Calculated properties

* AgMg (110) on top of TaN-terminated ε-Fe2N-structured Ta2N (10−11): r2SCAN+rVV10 work of interfacial separation per unit area 2.07 J/m^2, adhesion work (no more than twice the surface energy of the metal) 2.07 J/m^2, θc 25.3 °, film–substrate separation 2.09 angstrom
* Rb2TeCl6 (100) [Fm-3m]/SnO2 (110) [P42/mnm] interface: r2SCAN+rVV10 interface separation energy 0.498 J/m^2, d_min (film–substrate) 2.45 angstrom, interface dipole -2.85 eV
* NaF (100) [Fm-3m]/GaN (100) [F-43m] interface: r2SCAN+rVV10 interface separation energy 0.901 J/m^2, d_min (film–substrate) 2.28 angstrom, interface dipole -2.49 eV
* Ti2GaN (0001) [P63/mmc]/ZrC (100) [Fm-3m] interface: r2SCAN+rVV10 interface separation energy 3.65 J/m^2, d_min (film–substrate) 2.17 angstrom, work function difference (Ti2GaN minus ZrC) 0.759 eV
* PdSe (001) [P42/mbc]/CaHBr (001) [P4/nmm] interface: r2SCAN+rVV10 interface separation energy 0.357 J/m^2, d_min (film–substrate) 2.68 angstrom, interface dipole 0.598 eV
* Lu2Ti2O7 (100) [Fd-3m]/RuGe (100) [P213] interface: r2SCAN+rVV10 interface separation energy 1.06 J/m^2, d_min (film–substrate) 1.88 angstrom, interface dipole 0.823 eV
* Sb (0001) [R-3m]/CdSe (111)A [F-43m] interface: r2SCAN+rVV10 (remark: this method failed a lab check: work of separation) interface separation energy 0.430 J/m^2
* PtTe2 (0001) [P-3m1]/HfB2 (11-20) [P6/mmm] interface: r2SCAN+rVV10 interface separation energy 1.53 J/m^2, d_min (film–substrate) 2.30 angstrom, work function difference (PtTe2 minus HfB2) 0.0254 eV
* ZrO2 (110) [Fm-3m]/KI (100) [Fm-3m] interface, coincidence cell 2: r2SCAN+rVV10 interface separation energy 0.363 J/m^2, d_min (film–substrate) 3.13 angstrom, interface dipole 0.148 eV
* InSb (110) [F-43m]/MgAl2O4 (110) [Fd-3m] interface: r2SCAN+rVV10 interface separation energy 0.543 J/m^2, d_min (film–substrate) 2.17 angstrom, interface dipole 0.0874 eV
* NaInSe2 (10-14) [R-3m]/CdSiAs2 (110) [I-42d] interface: r2SCAN+rVV10 interface separation energy 0.573 J/m^2, d_min (film–substrate) 2.34 angstrom, interface dipole -1.06 eV
* Ca(111) on Ti2N(110) (anti-rutile structure): r2SCAN+rVV10 work of interfacial separation per unit area 1.83 J/m^2, adhesion work (no more than twice the surface energy of the metal) 1.12 J/m^2, θc 0 °, film–substrate separation 2.08 angstrom